- Σ3 (11-1)/(-1-15)[1-10] asymmetric tilt grain boundary in rock-salt TiC: r2SCAN min. C-C interatomic distance, d$_{min}$ 1.41 angstrom, closest C-Ti approach 2.00 angstrom, min. Ti-Ti interatomic distance, d$_{min}$ 2.80 angstrom
- reaction Ru(CH2CHCHCH2)(PhEt)* → Ru(CH2CHCHCH2)* + PhEt* on Ru(0001) precovered with 3.8 NH per nm², 1.59 nm² cell, PhEt: ethylbenzene: harmonic transition-state theory on rev-vdW-DF2 (remark: this method missed its lab check on clean surfaces' barriers; may be too fast, as any rise to the separated fragments isn't counted) log₁₀ of the reaction probability per gas-surface collision at 300 °C, without blocking by the layer 0.0